Calculated properties

Task: estimate the r²SCAN+rVV10 result for BeGeAsP in Cc.
Answer: calculated density 4.22 g/cm^3, energy relative to competing phases 3 meV per atom and atomisation energy per atom 3.93 eV atom⁻¹

Task: estimate the DFT (r2SCAN) result for Y₄CoCu₃ in Pm.
Answer: calculated density 5.93 g/cm^3, energy relative to competing phases 25 meV per atom, atomisation energy per atom 4.30 eV atom⁻¹ and density of states at the Fermi level 0.69 per eV per atom

Q: What does DFT (r2SCAN) give for ZnGaPS in P3m1?
A: The calculated density is 4.12 g/cm^3, the energy relative to competing phases is 21 meV per atom and the atomisation energy per atom is 3.40 eV atom⁻¹.

Q: What does r²SCAN+rVV10 give for MnAlCl₆ in C2?
A: The calculated density is 2.71 g/cm^3, the energy relative to competing phases is 14 meV per atom and the atomisation energy per atom is 3.51 eV atom⁻¹.